Simulation summary

CsCl-type LaCd (Pm-3m) by r2SCAN -> La–Cd nearest-neighbor distance 3.40 angstrom
Cs₂MnI₆ (Fm-3m) by r2SCAN+U+rVV10 -> Mn–I nearest-neighbor distance 2.77 angstrom, Cs–I nearest-neighbor distance 4.00 angstrom
Ni2AsTe (P-6m2) by r2SCAN -> minimum Ni–Ni interatomic distance 2.43 angstrom, Ni–As nearest-neighbor distance 2.51 angstrom, Ni–Te nearest-neighbor distance 2.59 angstrom
Ti₆AlP₂ (P-62m) by r2SCAN -> Ti–Al nearest-neighbor distance 2.51 angstrom, Ti–P nearest-neighbor distance 2.51 angstrom
Ge₂SbO₆ (C2/c) by r2SCAN -> Ge–O nearest-neighbor distance 1.74 angstrom, Sb–O nearest-neighbor distance 2.01 angstrom
RbNa2ZrF8 (P2/m) by r2SCAN -> minimum F–F interatomic distance 1.95 angstrom, Zr–F nearest-neighbor distance 2.02 angstrom, Na–F nearest-neighbor distance 2.24 angstrom, Rb–F nearest-neighbor distance 2.79 angstrom
C₁₂H₈O₄ (P-1) by r2SCAN+rVV10 -> H–O nearest-neighbor distance 1.02 angstrom, C–H nearest-neighbor distance 1.08 angstrom, C–O nearest-neighbor distance 1.24 angstrom, minimum C–C interatomic distance 1.37 angstrom
Co2Ge3O8 (C2/m) by r2SCAN+U -> Ge–O nearest-neighbor distance 1.85 angstrom, Co–O nearest-neighbor distance 1.98 angstrom
CsPb₂HgBr₈ (P-1) by r2SCAN+rVV10 -> Hg–Br nearest-neighbor distance 2.56 angstrom, Pb–Br nearest-neighbor distance 2.84 angstrom, minimum Br–Br interatomic distance 2.93 angstrom, Cs–Br nearest-neighbor distance 3.49 angstrom
Sr₂PtZn₃ (Fmmm) by r2SCAN -> Pt–Zn nearest-neighbor distance 2.53 angstrom, Sr–Pt nearest-neighbor distance 3.27 angstrom, Sr–Zn nearest-neighbor distance 3.30 angstrom
LiUBr₂Cl₄ (C2) by r2SCAN+rVV10 -> U–Cl nearest-neighbor distance 2.52 angstrom, Li–Cl nearest-neighbor distance 2.54 angstrom, Li–Br nearest-neighbor distance 2.65 angstrom
Rb₃Tb₃ZrS₈ (R-3m) by r2SCAN+rVV10 -> Zr–S nearest-neighbor distance 2.61 angstrom, Tb–S nearest-neighbor distance 2.74 angstrom, Rb–S nearest-neighbor distance 3.29 angstrom